At the PBE level, NaBiS₂ (No. 166) (-1.6% biaxial strain in the (0001) plane) (remark: doubtful) shows a hole effective mass mh* harmonically averaged over directions of 1.221 m_0.
According to PBE, Li₂Mg₂NP (No. 160) has a hole effective mass mh* harmonically averaged over directions of 0.381 m_0.